Simulation summary

Formula & Case & Theory & Remark & Isotropic ²⁷Al hyperfine coupling a [MHz] & Axial ²⁷Al hyperfine coupling b (A∥ = a + 2b) [MHz] \\
\hline
AlN & H in an interstitial position neighboring Al-site Be (H$_{\mathrm{i}}$–Be$_{\mathrm{Al}}$), charge -1, spin 1/2, about Cs symmetry, nucleus: Al with 4 N at 1.90 to 1.92 Å and 1 H at 2.05 Å, 2.05 Å from the atom with the most spin & DD-PBE0 on HSE06 geometries & this charge is never the stable one; the isotropic part lacks core polarization & -12.5 & 1.62 \\